* pristine α-Al₂O₃(0001), surface Al atom (bonded to 3 O, and to Cl of the adsorbate; 0.5 Å above the adsorbate-free surface's top heavy atom) beside reacted SiH3Cl (split into SiH3 (on O) and Cl (on Al)), θ = 0.73 nm⁻²: r2SCAN+rVV10 (remark: other products may be lower) shortest bond length Al-O 1.75 Å, longest bond length Al-O 1.77 Å, bond length Al-Cl (to the adsorbate) 2.14 Å